Calculated properties

With r²SCAN, we obtain for an O atom (bonded to 3 In and 1 Zn; 3.03 Å from the defect) at an O vacancy holding one H (charge -1; as H on metal; the missing O was bonded to 3 In; nearest metals In at 2.0 Å, In at 2.2 Å, In at 2.3 Å, Ga at 3.2 Å and Zn at 3.6 Å) in amorphous InGaZnO4 with a low mass density of 4.75 g cm⁻³ (remark: such values missed their lab check; a learned potential made the glass; it may ionize in a larger cell; metals trap two of the electrons, and in HSE06 such forms are almost never as stable as charge +1) a ¹⁷O quadrupole coupling C_Q (eQV_zz/h) of 2.38 MHz and an asymmetry parameter of the nuclear quadrupole interaction of 0.50.